In2Al2N3P in Pm, C_N defect (site 1 of 3), 1 of 12 replaced by HSE06 (remark: doubtful: it includes the strain energy of another functional's geometry) => substitution energy 2.32 eV
nickel silicide (Ni5Si) in Pmmn, (010) surface, 10.9 Å slab by GGA-PBEsol => density of states within about 0.2 eV of the Fermi level 1.279 states/eV per atom, spin polarisation near the Fermi level -36.16 %, largest spin moment on one atom 0.289 μB
gallium aluminum arsenide (GaAl2As3) in Pmn21, (100) surface, 4.0 Å slab by HISS => computed smallest direct gap 2.961 eV
cobalt nickel zinc carbide (CoNi11Zn4C2) in Fmmm by SevenNet-0 (machine-learned potential) => shear modulus (Hill average) 55.64 GPa, Young's modulus (Hill average) 151.8 GPa, highest zone-centre vibration of the computed cell 786.7 cm⁻¹, energy of mixing from Ni6Zn2C and Co6Zn2C in the P4/mmm structure 12.39 meV/atom, Poisson's ratio (Hill average) 0.364, longitudinal speed of sound in a polycrystal 5.606 km/s